{"formula": "TiAs (titanium arsenide)", "sg": "Fm-3m", "xc": "SCAN", "mean density of states in a window of roughly ±0.2 eV centred on E_F [states/eV per atom]": 0.763, "average band velocity magnitude at E_F [10⁵ m/s]": 4.560}
{"formula": "L12 Fe3Ga", "sg": "Pm-3m", "case": "-2.4% uniaxial strain along [001]", "xc": "LAK", "theoretical electronic band gap [eV]": 0.00}